Calculated properties

formula & symmetry & case & method & remark & result \\
\hline
MgAl2O4 spinel & Fd-3m & Na on Al's site, in the growth that favours it most, with chemical potentials relative to the elements of -2.29 eV for Na and -6.77 eV for Al & r²SCAN with HSE06 band edges + a polaron self-interaction correction & not converged with the cell's size; not checked against measurements & defect formation energy ΔH$_D$,q (q = -1, E$_F$ = E$_V$) 5.76 eV \\
wurtzite InN & P63mc & H on N's site, charge +2 & HSE06 & rough, as an atom is too loosely held to be harmonic & stretching force constant between hydrogen and each of its 3 nearest indium atoms -0.9 eV/Å²; bond-stretching force constant k between H and its 4th closest In atom -0.8 eV/Å² \\
silicon nitride (Si$_3$N$_4$) & - & Si primary knock-on atom (PKA), β-Si3N4 structure, bonded to 4 N, 182-atom cell at 0 K, kicked along [0.18 -0.36 0.18 -1], 49° from pointing at a bonded neighbour, on a line that passes 0.8 Å from the Si atom 4.1 Å ahead & r²SCAN molecular dynamics & not checked against measurements; from the kinematics of one head-on collision with a free atom & threshold H ion energy for any lasting displacement damage 482 eV; threshold He ion energy for any lasting displacement damage 148 eV; threshold B ion energy for any lasting displacement damage 80.4 eV; threshold F ion energy for any lasting displacement damage 67.0 eV; threshold Ar ion energy for any lasting displacement damage 66.5 eV; threshold As ion energy for any lasting displacement damage 81.3 eV \\
fcc Cu(111) / Ir2Si-terminated MnP-type IrSi(101) junction & - & listed bottom to top, common cell with 10:2 surface unit cells, peak strain 2.2%, successive crystals' close-packed directions rotated 7° & PBEsol + Landauer transport & the same calculation in r2SCAN missed its lab check on sharp joins of pure metals; an idealized interface & resistance-area product 3.40 fΩ m²; mean reflection coefficient for electrons arriving from the bottom Cu layer 83.3 %; average reflection probability of electrons arriving from the overlying IrSi 43.6 %; area-normalized Landauer conductance 0.1866 ×10¹⁵ S/m² \\
tungstenite (tungsten disulphide) & P6$_3$/mmc, hexagonal & Pb$_{\mathrm{W}}$ defect & HSE06 & - & ZPL (h⁺ capture at q = -2) 1.07 eV; d$_{FC}$ (hole capture, initial charge state -2) 0.05 eV; emission peak energy for radiative hole capture in charge state -2 1.02 eV; PL FWHM (300 K, hole capture, initial charge -2) 0.12 eV \\
amorphous InGaZnO4 & - & Ga atom (neighbours O at 1.88, 1.90, 1.95 and 2.01 Å; H at 1.67 Å; nearest metal In at 2.95 Å; 1.67 Å from the defect) at an O vacancy holding two H (charge 0; as two H on metals; the missing O was bonded to 2 In, 1 Ga and 1 Zn; nearest metals Ga at 2.1 Å, In at 2.2 Å, Zn at 2.3 Å, In at 2.5 Å and Zn at 3.2 Å) & r2SCAN & such values missed their lab check; a learned potential made the glass; the sign means little, as η is near 1 & ⁷¹Ga quadrupolar coupling constant C_Q 8.3 MHz; EFG asymmetry parameter η 0.96 \\
monoclinic HfO2 & P21/c & interstitial Hf, charge +2 & r2SCAN & such values missed their lab check, which had only other elements; the frozen core may make Hf's shifts 10 to 20% too large & initial-state shift in Hf 4f core-electron binding energy (ΔCEBE) from its perfect-crystal value, for a single atom 0.0 Å from the defect center -0.84 eV; initial-state shift in Hf 4f core-electron binding energy (ΔCEBE) from its perfect-crystal value, for a single atom 2.5 Å from the defect center -0.32 eV; initial-state shift in Hf 4f core-electron binding energy (ΔCEBE) from its perfect-crystal value, for a single atom 2.8 Å from the defect center 0.10 eV; initial-state shift in Hf 4f core-electron binding energy (ΔCEBE) from its perfect-crystal value, for a single atom 2.9 Å from the defect center 0.21 eV; initial-state shift in Hf 4f core-electron binding energy (ΔCEBE) from its perfect-crystal value, for a single atom 3.0 Å from the defect center 0.25 eV; Hf 4f binding energy shift from the defect-free crystal in the initial-state approximation, for one atom 3.2 Å from the defect centre (lower value of 2 site types at this distance) 0.31 eV \\
slab of Si(110) whose top-layer atoms are each capped with one H & - & etch step (*Si)(*SiH)2SiF + HF(g) → (*SiH)2SiF2 + *SiH (HF breaking the Si-Si back bond), cell area 1.25 nm² & r²SCAN+rVV10 & - & newly formed Si–F bond distance in the product state 1.60 Å; newly formed Si–H bond distance in the product state 1.49 Å \\
the aqueous reaction HF + GeH2F(GeH3) → GeH2F2 + GeH4 & - & undissociated molecules at 1 mol/L in pure water, no explicit solvent & ωB97M-V/C-PCM//B3LYP-D4 & checked against only a few measurements & ΔG at 25 °C -37.0 kJ mol⁻¹ \\
the reaction SiF3I* → SiF2I* + F* on Si-terminated C54-TiSi2(111) & - & - & RPBE//rev-vdW-DF2 & not checked against measurements & reaction energy with each species adsorbed separately -0.18 eV \\
single Mo adatom on the Cu(111) surface whose outermost layer is one-quarter In & - & - & transition-state theory on PBEsol with r²SCAN+rVV10's prefactor & not checked against measurements; functionals disagree on its spin; the added element's arrangement is assumed; the prefactor is assumed, and may be tenfold off & single-path rate of place exchange between adatom and surface atom at 25 °C 0.00048 s⁻¹; single-path rate of place exchange between adatom and surface atom at 100 °C 0.65 s⁻¹; single-path rate of place exchange between adatom and surface atom at 250 °C 2400 s⁻¹; single-path rate of place exchange between adatom and surface atom at 400 °C 230000 s⁻¹ \\
the reaction SiHCH3* → SiCH3* + H* on Si-terminated TaSi2(10-12) & - & - & harmonic transition-state theory on rev-vdW-DF2 & this method missed its lab check on barriers & log10 of the site-normalized backward rate constant in s⁻¹ at unit coverages, 300 °C 11.0 \\